HfSSe (P3m1) ((0001) biaxial strain, ε = -4.5%) was studied in r²SCAN+D3(BJ), where its out-of-plane strain ε⊥ for the (0001) orientation equals 1.794 %. Within DFT-r2SCAN, ilmenite-type LiNbO3 (R-3) (+1% biaxial strain in the (0001) plane) is found to have an out-of-plane strain ε⊥ for the (0001) orientation of -0.279 %. Zn₄Mg₃O₇ (R3m) ((0001) biaxial strain, ε = +3%) was studied in DFT-r2SCAN, where its out-of-plane strain ε⊥ for the (0001) orientation equals -2.167 %. Y₂CN₂O₂ (P-3m1) ((0001) biaxial strain, ε = +3%) was studied in DFT-r2SCAN, where its out-of-plane strain ε⊥ for the (0001) orientation equals -2.099 %. Within HSE06+D3, BaSeSO₆ (R3) ((0001) biaxial strain, ε = +0.8%) is found to have an out-of-plane strain ε⊥ for the (0001) orientation of -0.251 %. Within r²SCAN+D3(BJ), TeSe2 (R-3m) (+2% biaxial strain in the (0001) plane) is found to have an out-of-plane strain ε⊥ for the (0001) orientation of -1.831 %. CdBa₂TeO₆ (R-3) ((0001) biaxial strain, ε = +3.6%) was studied in DFT-r2SCAN, where its out-of-plane strain ε⊥ for the (0001) orientation equals -2.626 %. Within DFT-r2SCAN, GaAlP2 (R3m) (+1.5% biaxial strain in the (0001) plane) is found to have an out-of-plane strain ε⊥ for the (0001) orientation of -0.671 %. Within HSE06+D3, Li₂H₆PtO₆ (P-3) ((0001) biaxial strain, ε = -2.25%) is found to have an out-of-plane strain ε⊥ for the (0001) orientation of 1.250 %. Within DFT-r2SCAN, GaCo₃Mg₂ (R-3m) ((0001) biaxial strain, ε = +1%) is found to have an out-of-plane strain ε⊥ for the (0001) orientation of -0.381 %. Al₂In₃PSb₄ (R3m) ((0001) biaxial strain, ε = +3%) was studied in DFT-r2SCAN, where its out-of-plane strain ε⊥ for the (0001) orientation equals -1.555 %. NiCoO2 (R-3m) (+1.2% biaxial strain in the (0001) plane) was studied in DFT-r2SCAN, where its out-of-plane strain ε⊥ for the (0001) orientation equals -0.576 %. ZrMgN₂ (R-3m) ((0001) biaxial strain, ε = -3%) was studied in DFT-r2SCAN, where its out-of-plane strain ε⊥ for the (0001) orientation equals 1.136 %. Al₃In₂As₃P₂ (R3m) ((0001) biaxial strain, ε = +0.5%) was studied in DFT-r2SCAN, where its out-of-plane strain ε⊥ for the (0001) orientation equals -0.260 %. Within DFT-r2SCAN, Al₅In₂As₆Sb (R3m) ((0001) biaxial strain, ε = -0.75%) is found to have an out-of-plane strain ε⊥ for the (0001) orientation of 0.375 %. Pt₂S₃Te (P3m1) ((0001) biaxial strain, ε = -1.5%) was studied in r²SCAN+D3(BJ), where its out-of-plane strain ε⊥ for the (0001) orientation equals 3.308 %. Cd₅SeTe₄ (R3m) ((0001) biaxial strain, ε = -3%) was studied in DFT-HSE06, where its out-of-plane strain ε⊥ for the (0001) orientation equals 2.417 %. Within DFT-r2SCAN, ZrSiC₂ (P3m1) ((0001) biaxial strain, ε = -1.2%) is found to have an out-of-plane strain ε⊥ for the (0001) orientation of 1.147 %. RuLiF₆ (P312) ((0001) biaxial strain, ε = +1.2%) was studied in DFT-HSE06, where its out-of-plane strain ε⊥ for the (0001) orientation equals -0.474 %. Within DFT-r2SCAN, MgTe (R3m) ((0001) biaxial strain, ε = +0.5%) is found to have an out-of-plane strain ε⊥ for the (0001) orientation of -0.401 %. 4H-SiC ((0001) biaxial strain, ε = -3.6%) was studied in DFT-r2SCAN, where its out-of-plane strain ε⊥ for the (0001) orientation equals 0.670 %. Within DFT-HSE06, NbSc₂LiO₆ (R3) ((0001) biaxial strain, ε = +4.5%) is found to have an out-of-plane strain ε⊥ for the (0001) orientation of -2.399 %. Al₂In₄PSb₅ (P3m1) ((0001) biaxial strain, ε = -1.5%) was studied in DFT-r2SCAN, where its out-of-plane strain ε⊥ for the (0001) orientation equals 0.746 %. Within DFT-r2SCAN, GaAl₃P₂Bi₂ (R3m) ((0001) biaxial strain, ε = -1.5%) is found to have an out-of-plane strain ε⊥ for the (0001) orientation of 0.686 %. Within DFT-r2SCAN, wurtzite ZnTe (P63mc) (+1.2% biaxial strain in the (0001) plane) is found to have an out-of-plane strain ε⊥ for the (0001) orientation of -0.599 %. Within r²SCAN+D3(BJ), Sn₂VS₃Se₃ (R3) ((0001) biaxial strain, ε = +2.4%) is found to have an out-of-plane strain ε⊥ for the (0001) orientation of -2.298 %. Pt3SeS3Te2 (P3m1) (-2.4% biaxial strain in the (0001) plane) was studied in r²SCAN+D3(BJ), where its out-of-plane strain ε⊥ for the (0001) orientation equals 5.723 %. In₂Ca₂S₅ (P-3m1) ((0001) biaxial strain, ε = -1.6%) was studied in HSE06+D3, where its out-of-plane strain ε⊥ for the (0001) orientation equals 1.259 %. GaIn₄PAs₄ (R3m) ((0001) biaxial strain, ε = +4.5%) was studied in DFT-r2SCAN, where its out-of-plane strain ε⊥ for the (0001) orientation equals -2.316 %. Within DFT-r2SCAN, GaB₂P₃ (P3m1) ((0001) biaxial strain, ε = -1.6%) is found to have an out-of-plane strain ε⊥ for the (0001) orientation of 0.456 %. Within DFT-r2SCAN, α-GeTe (R3m) (-0.5% biaxial strain in the (0001) plane) is found to have an out-of-plane strain ε⊥ for the (0001) orientation of 0.586 %. Sn₃S₂Se₄ (P-3m1) ((0001) biaxial strain, ε = +1.5%) was studied in HSE06+D3, where its out-of-plane strain ε⊥ for the (0001) orientation equals -0.945 %.